Simulation summary

Tricarbonyl(trimethylenemethane)ruthenium adsorbed on a full inhibitor layer of pivalic acid (bound by tBuCOOH + OH* → C5H9O2* + H2O; 2.8 per nm²), less one molecule per cell, on a-SiO₂ (4.1 OH/nm²) (surface cell area 1.45 nm², p = 10 Pa) was studied in transition-state theory on r²SCAN+rVV10 (remark: not checked against measurements; one patch of a glass that a learned potential made; the slab has a lower form; with estimated vibrations), where its log10 θ_mol,eq (fractional, non-reactive) at 250 °C equals -7.6.